At the GGA-PBEsol level, disilicon carbide (No. 156) shows a unit cell dimension a of 3.059 angstrom, a c-axis length of 18.69 angstrom, a D_calc of 2.989 g/cm^3 and a mean nearest-neighbour (NN) spacing of 1.985 angstrom.
According to GGA-PBEsol, GeSi10Sn (No. 8) has a unit cell dimension a of 17.09 angstrom, a unit cell dimension b of 3.916 angstrom, a c-axis length of 7.838 angstrom, a D_calc of 3.071 g/cm^3, a mean nearest-neighbour (NN) spacing of 2.375 angstrom and a conventional-cell β of 103.3 degrees.